First-principles data

When InMnF₃ (space group C2/m) is calculated with DFT-r2SCAN (remark: not the ground state), the cell volume per atom is 17.2 Å^3/atom.
We ran DFT-HSE06 on Sc₈AlInSe₂S₄ (space group C2/m) and found that its cell volume per atom is 19.6 Å^3/atom.
When LaYCd6 (space group P4/mmm) is calculated with r2SCAN+D3(BJ), the cell volume per atom is 23.3 Å^3/atom.
When KMgSbBr₂Cl₄ (space group C2) is calculated with PET-OMat-S (machine-learned potential), the cell volume per atom is 32.6 Å^3/atom.
When Sn₂Ge₂TeSe₃ (space group Cm) is calculated with SevenNet-l3i5 (machine-learned potential), the cell volume per atom is 27.3 Å^3/atom.
We ran PET-OMAD-S (machine-learned potential) on Sr₂Ag₂Ge (space group C2/c) and found that its cell volume per atom is 24.9 Å^3/atom.
When Ba₃LaO₄ (space group I4/mmm) is calculated with DFT-PBEsol, the cell volume per atom is 19.4 Å^3/atom.
When Sc₂Fe₂CSn₂ (space group C2/m) is calculated with DFT-PBEsol, the cell volume per atom is 16.1 Å^3/atom.
When AgCdInSe₃ (space group Cm) is calculated with DFT-PBEsol, the cell volume per atom is 27.6 Å^3/atom.
When V₂Co₂RhPt (space group Pm) is calculated with DFT-PBEsol (remark: doubtful: it relaxed to a cell whose proportions differ from the given one's by over 8%), the cell volume per atom is 12.3 Å^3/atom.
We ran DFT-PBEsol on KCN (space group Cc) and found that its cell volume per atom is 22.4 Å^3/atom.
We ran DFT-r2SCAN on PdAu₆ (space group P4/mmm) and found that its cell volume per atom is 18.5 Å^3/atom.